AgAl3Te5 in #1; DFT (r2SCAN); magnetic moment: 0.0 μB/atom